Computed values

| Crystal | Symmetry | Theory | Result |
|---|---|---|---|
| RbAg2Zn2Br7 | R32 | r2SCAN+rVV10 | average Bader volume of Rb 28.7 Å³; average Bader volume of Ag 27.5 Å³; average Bader volume of Zn 13.7 Å³; average Bader volume of Br 39.5 Å³ |
| VCo2Al3 | P4/mmm | DFT (r2SCAN) | unscreened free-electron (Drude) plasma energy 2.78 eV; smallest eigenvalue of the unscreened plasma frequency tensor 1.99 eV; lowest volume plasmon energy Ep 18.75 eV; −ε′/ε″ (633 nm) 0.01; solar absorptivity of the opaque material 44 %; visible light transmission (VLT) through a 10 nm film 21 % |
| La3Y2In | P-1 | DFT (r2SCAN) | enthalpy of formation -0.20 eV/atom |
| Rb2NaInAs2 | Ibam | hybrid DFT (HSE06) | theoretical direct gap Eg^dir 1.40 eV; bandgap calculated with spin–orbit coupling (SOC) 1.30 eV |